DFT results

DFT-r2SCAN gives LuHfN2 (P4/mmm) a volume of 12.3 Å³ per atom. DFT-PBEsol gives Ba2Ti6O (P-3m1) a volume of 21.1 Å³ per atom.